Relaxed structures from a DFT study of Ni on In's site in InAl3As4 (P-43m)

They can include metastable forms and reference structures, such as a clean host or a free molecule. Learned potentials proposed many of the starting structures, and made any amorphous part.

A periodic cell (Al18As24In5Ni, charge +1), relaxed in DD-RSH-CAM with forces of up to 0.13 eV/Å left:
48
Lattice="-5.7807 -5.7807 5.7807 -5.7807 5.7807 5.7807 -5.7807 0 -11.5614" pbc="T T T"
As -7.303 1.51 -7.28
Al -8.65 -2.877 -5.835
In -5.774 0 -5.785
Al -8.689 2.928 -5.801
As -10.02 -4.256 -4.272
As -7.295 -1.512 -4.289
As -10.051 1.521 -4.3
Al -11.539 2.95 -2.96
Al -11.608 -2.899 -2.9
Al -8.678 0.004 -2.909
Al -2.899 -0.036 -2.87
Al -5.78 2.877 -2.886
As -13.051 1.54 -1.57
As -7.291 -4.285 -1.52
As -10.044 -1.53 -1.528
As -4.311 -1.519 -1.508
As -7.289 1.487 -1.498
As -10.053 4.278 -1.511
As -15.881 -1.406 -1.448
Al -8.67 -2.912 0.003
Ni -17.263 0.028 0.03
In -11.561 0.013 -0.04
In -5.788 -0.011 0.032
Al -8.67 2.882 -0.005
As -1.491 -1.38 1.4
As -10.045 -4.286 1.522
As -7.288 -1.551 1.543
As -13.041 -1.514 1.483
As -10.053 1.493 1.494
As -4.306 1.529 1.544
As -7.293 4.287 1.502
Al -5.754 -2.946 2.925
Al -14.429 -0.046 2.881
Al -8.67 -0.008 2.895
Al -2.898 0.015 2.875
Al -11.57 2.877 2.873
Al -5.805 2.938 2.928
As -10.038 -1.529 4.278
As -4.279 -1.501 4.261
As -7.295 1.514 4.275
As -7.273 -4.371 4.373
Al -8.679 -2.912 5.815
In -11.549 -0.013 5.775
In -5.782 0.011 5.771
Al -8.665 2.92 5.759
As -7.289 -1.498 7.278
As -10.036 1.511 7.277
Al -8.673 -0.006 8.669

A periodic cell (Al18As24In5Ni, net moment 3 μB), relaxed in DD-RSH-CAM with forces of up to 0.19 eV/Å left:
48
Lattice="-5.7807 -5.7807 5.7807 -5.7807 5.7807 5.7807 -5.7807 0 -11.5614" pbc="T T T"
As -7.203 -1.416 -10.125
As -7.316 1.501 -7.28
Ni -11.54 -5.75 -5.758
Al -8.671 -2.889 -5.837
In -5.765 0.013 -5.784
Al -8.709 2.912 -5.804
As -10.044 -4.266 -4.266
As -7.294 -1.512 -4.296
As -10.058 1.508 -4.281
Al -11.625 -2.895 -2.901
Al -8.677 0 -2.907
Al -11.584 2.915 -2.935
Al -5.774 2.879 -2.899
Al -2.847 0.006 -2.848
As -7.298 -4.29 -1.515
As -10.066 -1.521 -1.531
As -4.278 -1.51 -1.511
As -13.071 1.509 -1.547
As -7.281 1.495 -1.509
As -10.065 4.256 -1.505
As -15.899 -1.415 -1.419
Al -8.678 -2.896 -0.005
In -11.574 0.006 -0.017
In -5.763 0.006 0.018
Al -8.668 2.882 0
As -10.029 -4.286 1.522
As -13.062 -1.523 1.488
As -7.289 -1.516 1.503
As -10.062 1.499 1.498
As -4.272 1.537 1.522
As -7.286 4.281 1.501
Al -5.808 -2.921 2.91
Al -14.45 -0.053 2.886
Al -8.671 -0.004 2.887
Al -2.868 -0.018 2.851
Al -11.566 2.887 2.885
Al -5.776 2.931 2.927
As -4.276 -1.502 4.242
As -10.049 -1.52 4.266
As -7.287 1.509 4.275
As -7.203 -4.335 4.36
Al -8.647 -2.917 5.755
In -11.537 -0.004 5.784
In -5.775 -0.002 5.773
Al -8.629 2.931 5.792
As -7.313 -1.492 7.276
As -10.044 1.536 7.281
Al -8.712 -0.018 8.683

A periodic cell (Al18As24In5Ni, atomic moments summing to 2.1 μB), relaxed in r2SCAN with forces of up to 0.16 eV/Å left:
48
Lattice="-5.7807 -5.7807 5.7807 -5.7807 5.7807 5.7807 -5.7807 0 -11.5614" pbc="T T T"
Al -8.636 0.007 -8.703
As -7.302 1.521 -7.278
Al -8.707 -2.928 -5.797
In -5.782 0.006 -5.771
Al -8.709 2.933 -5.785
As -10.192 -4.405 -4.414
As -13.075 -1.494 -4.263
As -7.308 -1.524 -4.292
As -10.052 1.513 -4.278
Al -11.575 -2.93 -2.932
Al -8.672 -0.006 -2.898
Al -11.561 2.932 -2.935
Al -5.785 2.889 -2.888
Al -2.844 0.005 -2.844
As -7.287 -4.287 -1.526
As -10.059 -1.532 -1.534
As -4.282 -1.498 -1.506
As -13.073 1.526 -1.543
As -7.287 1.493 -1.494
As -10.059 4.287 -1.517
As -15.965 -1.359 -1.367
Al -8.673 -2.907 -0.009
In -11.567 -0.001 -0.039
In -5.781 -0.008 0.037
Al -8.67 2.904 -0.003
As -1.376 -1.366 1.375
As -10.033 -4.277 1.538
As -13.068 -1.496 1.497
As -7.295 -1.546 1.531
As -10.054 1.496 1.488
As -4.279 1.533 1.534
As -7.277 4.291 1.504
Al -14.486 0.008 2.848
Al -5.768 -2.93 2.926
Al -8.665 -0.001 2.889
Al -11.562 2.889 2.876
Al -5.781 2.943 2.933
As -10.016 -1.543 4.266
As -4.258 -1.502 4.257
As -7.284 1.517 4.274
As -7.15 -4.396 4.411
Ni -5.793 -5.768 5.775
Al -8.627 -2.926 5.794
In -11.531 -0.011 5.759
In -5.775 0.001 5.775
Al -8.63 2.94 5.776
As -10.038 1.528 7.268
Al -8.711 0.004 8.691

A periodic cell (Al18As24In5Ni, charge -2, atomic moments summing to 0.9 μB), relaxed in r2SCAN with forces of up to 0.15 eV/Å left:
48
Lattice="-5.7807 -5.7807 5.7807 -5.7807 5.7807 5.7807 -5.7807 0 -11.5614" pbc="T T T"
As -7.311 1.518 -7.303
Al -8.731 2.957 -5.851
In -5.797 0.011 -5.805
Al -8.735 -2.958 -5.746
As -10.17 -4.397 -4.375
As -7.303 -1.509 -4.291
As -10.065 1.537 -4.293
Al -11.625 2.954 -2.955
Al -11.533 -2.95 -2.949
Al -5.783 -2.875 -2.888
Al -8.689 0.014 -2.911
Al -2.837 0.046 -2.847
As -7.283 -4.279 -1.505
As -10.063 -1.51 -1.519
As -4.256 -1.505 -1.51
As -13.085 1.521 -1.531
As -7.285 1.501 -1.504
As -10.062 4.28 -1.53
Al -8.67 -2.882 0.002
Ni -17.299 -0.002 0.016
In -11.583 0.009 -0.025
In -5.755 -0.003 0.016
Al -8.672 2.914 -0.007
As -1.384 -1.347 1.375
As -10.057 -4.28 1.506
As -13.088 -1.497 1.496
As -7.271 -1.519 1.527
As -10.056 1.506 1.498
As -4.263 1.513 1.522
As -7.282 4.278 1.515
Al -2.848 -0.053 2.844
Al -14.5 0.053 2.841
Al -11.564 -2.873 2.879
Al -8.656 0.011 2.903
Al -5.725 2.945 2.938
Al -5.808 -2.975 2.956
As -10.032 -1.52 4.283
As -4.269 -1.525 4.266
As -7.277 1.53 4.284
As -7.159 -4.44 4.401
Al -8.601 -2.971 5.743
In -11.54 0.004 5.793
In -5.777 -0.021 5.776
Al -8.61 2.956 5.837
As -7.292 -1.52 7.284
As -10.027 1.516 7.289
Al -8.714 -0.053 8.708
As -10.181 -1.363 10.157

A periodic cell (Al18As24In5Ni, charge -1, net moment 2 μB), relaxed in DD-RSH-CAM:
48
Lattice="-5.7807 -5.7807 5.7807 -5.7807 5.7807 5.7807 -5.7807 0 -11.5614" pbc="T T T"
Al -8.629 -0.026 -8.71
As -7.289 1.502 -7.291
As -10.095 4.309 -7.204
Al -8.723 -2.931 -5.759
In -5.791 -0.011 -5.79
Al -8.682 2.893 -5.794
As -10.157 -4.369 -4.364
As -12.964 4.37 -4.36
As -13.073 -1.49 -4.26
As -7.308 -1.519 -4.274
As -10.062 1.507 -4.272
Al -11.548 -2.932 -2.934
Al -5.788 -2.885 -2.879
Al -8.681 0.002 -2.886
Al -2.863 0.033 -2.852
Al -11.586 2.927 -2.922
Al -14.483 -0.022 -2.849
As -7.298 -4.284 -1.507
As -10.065 -1.523 -1.517
As -4.262 -1.508 -1.501
As -13.08 1.527 -1.519
As -7.282 1.507 -1.496
As -10.046 4.273 -1.513
Al -8.67 -2.886 0.004
In -11.576 0.005 -0.03
In -5.765 -0.004 0.017
Al -8.672 2.9 0.013
As -10.058 -4.282 1.509
As -13.072 -1.497 1.502
As -7.28 -1.506 1.52
As -10.067 1.5 1.506
As -4.276 1.514 1.524
As -7.282 4.282 1.522
Al -14.495 0.031 2.85
Al -11.562 -2.877 2.888
Al -5.8 -2.916 2.933
Al -8.67 0.006 2.901
Al -5.755 2.914 2.932
As -10.061 -1.497 4.291
As -4.259 -1.504 4.259
As -7.29 1.516 4.291
As -7.259 -4.3 4.356
Al -8.661 -2.891 5.788
In -11.558 0.019 5.799
In -5.772 -0.012 5.774
Al -8.633 2.932 5.828
As -10.045 1.52 7.304
Ni -11.567 0.005 11.476
